Computed values

1. baddeleyite-type hafnia, Te dopant on an O site (Te_O), charge -1, spin 1/2, on the O site with 3 Hf at a mean 2.08 Å, about C1 symmetry, nucleus: Te with 4 Hf at 2.58 to 2.91 Å and 4 O at 2.68 to 2.95 Å, part of the defect, 2.58 Å from the atom with the most spin: r²SCAN on HSE06 geometries (remark: the isotropic part lacks core polarization; in a test radical the isotropic part was over 25% off the all-electron value) isotropic ¹²⁵Te hyperfine coupling a 64.2 MHz, axial ¹²⁵Te hyperfine coupling b (A∥ = a + 2b) 4.31 MHz
2. wurtzite zinc(II) oxide, Te dopant on an O site (Te_O), charge +1, spin 1/2, about C1 symmetry, nucleus: Te with 4 Zn at 2.51 to 2.64 Å, part of the defect and with the most spin: PBEsol on HSE06 geometries (remark: the isotropic part lacks core polarization; in a test radical the isotropic part was over 25% off the all-electron value) isotropic ¹²⁵Te hyperfine coupling a 168 MHz, axial ¹²⁵Te hyperfine coupling b (A∥ = a + 2b) -589 MHz